DFT results

V$_{3}$As$_{2}$O$_{9}$ [P4bm, no. 100] (at 300 K) was studied in r²SCAN+U+rVV10, where its median phonon mean free path for heat conduction equals 69 nm, its thermal-conductivity-weighted median phonon group velocity equals 3.5 km/s and its τ$_{median}$ of heat-conducting phonons equals 15 ps.

Within r²SCAN, spinel Ga$_{2}$MgO$_{4}$ [Fd$\bar{3}$m, no. 227] (at 600 K) is found to have a median phonon mean free path for heat conduction of 56 nm, a thermal-conductivity-weighted median phonon group velocity of 4.3 km/s and a τ$_{median}$ of heat-conducting phonons of 11 ps.

3R-MoSeS [R3m] (at 600 K) was studied in r²SCAN+rVV10, where its median phonon mean free path for heat conduction equals 65 nm, its thermal-conductivity-weighted median phonon group velocity equals 3.2 km/s and its τ$_{median}$ of heat-conducting phonons equals 14 ps.

Cu$_{3}$Gd$_{3}$Sb$_{4}$ [I$\bar{4}$3d, no. 220] (at 300 K) was studied in r²SCAN, where its median phonon mean free path for heat conduction equals 40 nm, its thermal-conductivity-weighted median phonon group velocity equals 2.2 km/s and its τ$_{median}$ of heat-conducting phonons equals 13 ps.

Within r²SCAN+rVV10, BaYCuTe2Se [Cmcm] (at 300 K) is found to have a median phonon mean free path for heat conduction of 27 nm, a thermal-conductivity-weighted median phonon group velocity of 1.9 km/s and a τ$_{median}$ of heat-conducting phonons of 14 ps.

Within r²SCAN, aluminogermanate sodalite Al$_{3}$Li$_{4}$Ge$_{3}$O$_{12}$I (at 600 K) is found to have a median phonon mean free path for heat conduction of 45 nm, a thermal-conductivity-weighted median phonon group velocity of 2.6 km/s and a τ$_{median}$ of heat-conducting phonons of 12 ps.

Na3BeAlSi2O8 [P21212] (at 300 K) was studied in r²SCAN, where its median phonon mean free path for heat conduction equals 47 nm, its thermal-conductivity-weighted median phonon group velocity equals 3.8 km/s and its τ$_{median}$ of heat-conducting phonons equals 9.7 ps.

Ta$_{2}$Ca$_{3}$O$_{8}$ [I4$_{1}$/a, no. 88] (at 300 K) was studied in r²SCAN, where its median phonon mean free path for heat conduction equals 18 nm, its thermal-conductivity-weighted median phonon group velocity equals 3.0 km/s and its τ$_{median}$ of heat-conducting phonons equals 5.6 ps.